Computed values

Formula; Symmetry; System; lab value; Theory; Remark; Computed band gap [eV]
hafnium zirconium oxide HfZr3O8; P-4m2; under biaxial strain of -1.5% in the (001) plane; -; GGA-PBE; -; 4.23
Ge1 Hf2 Nb1 O8; Pmm2; cell parameters taken from Hf2ZrNbO8; -; PBE+U; -; 0.00
YScO3; P3m1; -; YScO3 (phase not stated): band gap 5.8 eV (film, co-sputtered on Ge); HSE; -; 5.37
S3 Se1 W1 Zr1; P3m1; -; -; GFN1-xTB (tight binding); doubtful: it relaxed to a cell whose proportions differ from the given one's by over 8%; 0.00